First-principles data

With LDA, we obtain for hexagonal zirconium monoxide an electronic density of states near the Fermi level (within about 0.2 eV) of 0.056 states/eV per atom. With r2SCAN, we obtain for Cd4BeTe5 in Imm2 a lowest optical phonon frequency at Γ (imaginary shown as negative) of 30.40 cm^-1, an average lattice thermal conductivity at 300 K of 3.623 W/(m K) and a mean phonon thermal conductivity κ_ph at 300 K, excluding phonon-isotope scattering of 3.671 W/(m K).